Formula  Symmetry  System  Functional  Remark  Result
OH surface species on tetragonal MoSi$_2$(110) with Mo and Si in the outermost layer  -  -  RPBE//rev-vdW-DF2  the same calculation in rev-vdW-DF2 missed its lab check  formation energy (against H2O(g) and H2(g)) -0.41 eV
splitting of Co(CO)$_3$(NO)* into co-products Co(CO)$_2$(NO)* and CO* on the (0001) face of cobalt  -  -  harmonic transition-state theory on RPBE//rev-vdW-DF2  a ligand is bound by another atom than usual; it probably has a faster way to split; no saddle, as the path falls straight to the products  log10 of the forward rate constant in s⁻¹ (200 °C) 6.6; log10 of the forward rate constant in s⁻¹ (300 °C) 7.6; log10 of the forward rate constant in s⁻¹ (400 °C) 8.3
the reaction SiHF2* → SiHF* + F* on Ni/Si-terminated NiSi(010) (axes b < a < c)  -  -  rev-vdW-DF2  -  Si-F distance in the transition state (breaking bond) 2.01 Å; magnitude of the transition state's imaginary frequency (rigid slab) 108 cm-1; net Bader charge on the adsorbate in the transition state -0.60 e; zero-point correction to the forward barrier -0.04 eV
Al  Fm$\bar{3}$m, #225  Ti_Al + N_i defect complex, 108-site supercell, pair separation 3.51 Å, 2 common host neighbors, N coordinated by 4 Al  r²SCAN  -  change in the relaxation volume on pairing 0.8 Å³; largest displacement of a host atom 0.20 Å; Bader charge of Ti 0.89 e; shortest Ti-Al distance 2.76 Å; displacement of Ti off the lattice site 0.10 Å; Bader charge of N -2.46 e